Calculated properties

crystal; symmetry; case; functional; result
CoCu₆Al₃; P3m1; Li-on-Cu substitution (Li_Cu) (site 5 of 6), doped with 16.7% lithium; HSEsol; "N(E) within ~0.4 eV of EF 0.244 states/eV per atom; spin polarization near the Fermi level -10.63 %; net μ_spin per cell 1.533 μB; largest local spin magnetic moment μ_spin 1.727 μB"
Fe₃AlInSi₃; P1̄; -; SevenNet-0 (machine-learned potential); "Voigt–Reuss–Hill shear modulus 43.03 GPa; polycrystalline Young's modulus (Hill) 118.3 GPa; highest Γ-point phonon frequency of the simulation cell 455.8 cm⁻¹; ΔE_mix vs. P1̄ Fe₃Al₂Si₃ and P1̄ Fe₃In₂Si₃ -3.387 meV atom⁻¹; polycrystalline Poisson's ratio ν (Hill average) 0.375; polycrystalline longitudinal sound velocity 5.868 km s⁻¹"